Compound  Space group  System  Method  Remark  Result
Ca4AgZn2  I4/mmm  -  r²SCAN  -  formation enthalpy -0.2 eV atom⁻¹
monoclinic S3SbY  P2_1/m  point defect Sb_S, on the 2e position, fractional coordinates 0.46, 0.25, 0.33  HSE06  -  charge-state transition level (-/+) referenced to the VBM 0.85 eV; charge-state transition level (-/+) under the CBM 0.54 eV
tetragonal Al2NiPt  P4/mmm  -  r²SCAN  -  EFG tensor eigenvalue Vzz for Pt -2.73 ×10²¹ V/m²; quadrupole asymmetry parameter for platinum 0.00
LiCaGaF6  P-31c  electrons  r2SCAN + SOC  -  peak thermoelectric power factor per relaxation time at 900 K 16 ×10¹⁰ W/(m K² s)
rhombohedral LaAlO3  R-3c  vacancy of Al next to a vacancy of O  HSE06  the host may rearrange around v_Al–v_O(+3); a level of v_Al–v_O may be missing; shallow levels aren't counted  highest stable charge state q_max 3 e
tetragonal IrSn8Sr2  P4/mmm  iridium-193 Mössbauer spectra  r²SCAN  -  Ir Mössbauer ΔEQ 0.43 mm/s; EFG tensor eigenvalue Vzz for Ir 2.80 ×10²¹ V/m²; quadrupole asymmetry parameter for iridium 0.00
CdIn4As4Se  R3m  As vacancy, site 3a at 0 0 0.05  HSE06  further charges may be stable  charge-state transition level (+/3+) referenced to the VBM 0.21 eV; charge-state transition level (+/3+) under the CBM 0.23 eV; charge-state transition level (0/+) referenced to the VBM 0.43 eV; charge-state transition level (0/+) under the CBM 0.00 eV
monoclinic lanthanum dititanate  P2_1  point defect Nb_Ti, 2a (0.42, 0.55, 0.17), allowed μi giving the lowest defect ΔHf  r2SCAN with HSE06 band edges  further charges may be stable  ΔEf(q = +1) with the Fermi energy at the VBM -3.79 eV
tetragonal As4CdGe2Mg  I-4  point defect V_As  HSE06  -  charge-state transition level (0/+) referenced to the VBM 0.36 eV; charge-state transition level (0/+) under the CBM 0.75 eV; charge-state transition level (-/0) referenced to the VBM 0.41 eV; charge-state transition level (-/0) under the CBM 0.70 eV
Sc3Ir2PdAl3  P-62m  -  r²SCAN  -  Ir NQCC (absolute value) 521 MHz; highest-frequency Ir NQR line 261 MHz
2H-MoS2  P63/mmc  interstitial K, in the growth that favours it most  r2SCAN+rVV10 with HSE06 band edges  -  ΔEf(q = +1) with the Fermi energy at the VBM 1.75 eV; ΔEf(q = 0) with the Fermi energy at the VBM 3.13 eV
orthorhombic IrRhSr6  Amm2  -  r2SCAN+rVV10  -  EFG tensor eigenvalue Vzz for Ir -5.11 ×10²¹ V/m²; quadrupole asymmetry parameter for iridium 0.48; Ir NQCC (absolute value) 101 MHz; highest-frequency Ir NQR line 52.3 MHz